- [Cu(C4H4NO2)(H2O)] (solvent: water), linear, singlet, ligand bound by 1 amide N; ligand, in any protonation state: succinimidate: B3LYP-D4/C-PCM with no outer waters highest normal-mode frequency (harmonic) 3800 cm^-1
- aqueous species HfF(OH)4(H2O)⁻, octahedrally coordinated, singlet spin state: B3LYP-D4/C-PCM with no outer waters highest normal-mode frequency (harmonic) 3852 cm^-1